Task: estimate the r²SCAN+rVV10 result for a surface O atom (bonded to 2 H and 2 La; donating an H bond to Cl, donating an H bond to O; 0.2 Å above the adsorbate-free surface's top heavy atom) beside intact adsorbed MoO2Cl2 on hydroxylated hexagonal La2O3(0001), with 10.0 OH per nm² (coverage 0.83 per nm²) (remark: one of several forms of this termination; the surface is metastable, as it has a lower form; partly dissociated, with a bond stretched by over 18%; a bond of the surface opens).
Answer: shortest bond length O-H 0.98 Å, longest bond length O-H 1.02 Å, shortest bond length O-La 2.56 Å, longest bond length O-La 2.82 Å, hydrogen-bond length from H to its acceptor (donated to O) 1.54 Å and hydrogen-bond length from H to its acceptor (donated to Cl) 2.18 Å

Task: estimate the r²SCAN+rVV10 result for a surface O atom (bonded to 2 H and Zn; donating 2 H bonds to O; 0.6 Å above the adsorbate-free surface's top heavy atom) beside reacted iPrOH (split into C3H7O (on Zn) and H (on O)) on hydroxylated wz-ZnO(0001) (5.6 μ-OH nm⁻²) (surface coverage 0.92 nm⁻²) (remark: the slab has an unscreened polarization field; other products may be lower).
Answer: shortest bond length O-H 0.99 Å, longest bond length O-H 1.03 Å, bond length O-Zn 2.03 Å and shortest hydrogen-bond length from H to its acceptor (donated to O) 1.53 Å